According to r²SCAN, In$_{2}$AlGaSbAs$_{3}$ in Cm has a highest Γ-point phonon frequency of the simulation cell of 347.8 cm^-1 and a mixing enthalpy with respect to Cm In$_{2}$Al$_{2}$SbAs$_{3}$ and Cm In$_{2}$Ga$_{2}$SbAs$_{3}$ of 10.49 meV per atom.
At the HSE level, AuSbO4 in I-4 (remark: doubtful: two programs disagree under PBEsol) shows a density of 6.772 g/cm^3 and an a-axis length of 6.247 Å.